DFT results

Cu2 Ga2 S3 Te1 (001) in C2 (terminated by Cu over Te, from the bulk band edges) was studied in r²SCAN, where its E_vac − E_CBM equals 3.94 eV.
The (111̄) surface of Sr₃NiScO₆ (strontium nickel scandium oxide) in C2/c (terminated by 2 Sr over O, from the bulk band edges) was studied in r2SCAN+U, where its E_vac − E_CBM equals 2.23 eV.